Simulation summary

compound; case; theory; remark; segregation energy from its most stable site in bulk Mo, mean per solute atom (negative if bound) [eV]
C at the asymmetric 33.6° grain boundary (-2 -13 5)/(-3 -3 2) (Σ33) in bcc Mo; lowest-energy decoration found, 1.43 solute atoms per nm²; DFT-r2SCAN; not checked against measurements; -2.39